According to r2SCAN, In₅Ni₂Ca (Immm, #71) has a Ni 3d electron count per atom (filled states) of 9.0, a barycentre of the filled part of the Ni 3d band referenced to the Fermi energy of -1.71 eV, an In 5s electron count per atom (filled states) of 1.1, a barycentre of the filled part of the In 5s band referenced to the Fermi energy of -5.70 eV, an In 5p electron count per atom (filled states) of 2.3 and a barycentre of the filled part of the In 5p band referenced to the Fermi energy of -3.26 eV.
According to r2SCAN, In₃Ir₂Ti₂Zr (Amm2, #38) has an In 5s electron count per atom (filled states) of 1.1, a barycentre of the filled part of the In 5s band referenced to the Fermi energy of -6.38 eV, an In 5p electron count per atom (filled states) of 2.3 and a barycentre of the filled part of the In 5p band referenced to the Fermi energy of -3.40 eV.